First-principles data

When orthorhombic Hf6CuAg5 (Cmm2, No. 35) is calculated with HSE, the calculated band gap is 0.00 eV. When MgHgZn2O4 (Pmm2) is calculated with DD-RSH-CAM, the calculated band gap is 2.29 eV. We ran GGA-PBEsol on orthorhombic RbLiBr2 (Immm, No. 71) and found that its calculated band gap is 4.14 eV. When monoclinic RbKO2 (C2/c, No. 15) is calculated with HSE, the calculated band gap is 3.88 eV. We ran GGA-PBEsol on tetragonal YCuOS (P4/nmm, No. 129) and found that its calculated band gap is 1.57 eV. We ran PBEsol+D3(BJ) on I8BrCl3 (P1) and found that its calculated band gap is 1.37 eV. As measured, unstrained Mg3V2O8 (Cmce) has an optical gap of 3.85 eV (fundamental absorption boundary, optical absorption). When orthorhombic magnesium orthovanadate (Mg3V2O8) (Cmce, No. 64) (under uniaxial strain of +3.6% in the [001] direction) is calculated with PBE0, the calculated band gap is 5.73 eV. We ran DD-r²SCANH on triclinic Mg2Cd2SeS3 (P1, No. 1) and found that its calculated band gap is 3.40 eV.